DFT results

According to ωB97M-V/SMD//B3LYP-D4, the third transition state in the aqueous cleavage of the Si-O bond of SiF2-O in the ring SiF2O(SiH2O)4 (a cluster model of SiO2) by HF2⁻ (3 further explicit waters, etchant at 1 mol/L, associative path; at this point: H transfer) has a WBI(Si–O_leaving) of 0.42, an intrinsic atomic orbital partial charge on the central silicon atom of 1.95 e and an IAO charge on the leaving O of -0.90 e.
At the ωB97M-V/SMD//B3LYP-D4 level, TS2 of the aqueous Si(OH)₂F-OSiH₃ + H2O reaction (Si–O cleavage, cluster model of SiO₂) (3 further explicit waters, in pure water, associative path; at this point: H transfer) shows a WBI(Si–O_leaving) of 0.64, an intrinsic atomic orbital partial charge on the central silicon atom of 1.92 e and an IAO charge on the leaving O of -1.01 e.
At the ωB97M-V/SMD//B3LYP-D4 level, the second transition state in the aqueous cleavage of the Si-O bond of Si(OH)-O at a corner of the prism Si6O9, on the edge between its two triangles, whose other corners bear H (a cluster model of SiO2) by H3PO4 (3 further explicit waters, etchant at 1 mol/L, associative path; at this point: Si-O breaks and 2 H transfers) shows a WBI(Si–O_leaving) of 0.35, an intrinsic atomic orbital partial charge on the central silicon atom of 1.87 e and an IAO charge on the leaving O of -0.90 e.
At the ωB97M-V/SMD//B3LYP-D4 level, the first intermediate in the aqueous cleavage of the Si-O bond of Si(OH)3-OSi(OH)F2 (a cluster model of SiO2) by HF with H3O⁺ (3 further explicit waters, etchant at 1 mol/L, its parts already together, associative path; at this point: adduct) shows a WBI(Si–O_leaving) of 0.64, an intrinsic atomic orbital partial charge on the central silicon atom of 1.95 e, an IAO charge on the leaving O of -1.03 e and a Wiberg bond index (WBI) for the new Si-F bond of 0.53.